Calculated properties

| compound | space group | theory | result |
|---|---|---|---|
| hafnium titanium silicide HfTiSi₂ | P2₁/m | PBEsol | DOS within ~0.2 eV of EF 0.288 states/eV per atom |
| HfTa2C3 | P21/m | PET-OMAD-S (machine-learned potential) | transverse wave speed cT in a polycrystalline solid 3.442 km/s; Debye temperature from elastic constants 507.1 K |
| calcium magnesium oxide CaMg₃O₈ | R3̄ | LDA | electron band mass 1.58 m_e |
| calcium tungsten oxide CaW₆O₁₈ | P6/mmm | PBEsol | density ρ 6.603 g/cm^3; average nearest-neighbor distance ⟨dNN⟩ 1.934 Å; a 7.384 Å; unit cell dimension c 7.621 Å; mean Ca-site bond distance (CN = 6) 2.621 Å |